DFT results

| Formula | Case | Functional | Wiberg bond index of the Ge–N bond to the leaving group | net atomic charge of the germanium centre from intrinsic atomic orbitals [e] | q$_{IAO}$(leaving N) [e] | Bond order (Wiberg) of the new Ge–O linkage |
|---|---|---|---|---|---|---|
| fifth intermediate in the aqueous cleavage of the Ge-N bond of GeF3-NHGe(OH)3 (a cluster model of the oxidised surface of a nitride of Ge) by HF2⁻ | 3 further explicit waters, etchant at 1 mol/L, associative path; at this point: adduct | ωB97M-V/SMD//B3LYP-D4 | 0.45 | 1.83 | -0.89 | 0.52 |